Calculations on T2-phase Ta5GeB2 with r2SCAN yield an axial strain εa (%) at a volume strain of 1% of 0.32 and a relative change in cell parameter c (%) for a relative volume change of 1% of 0.36.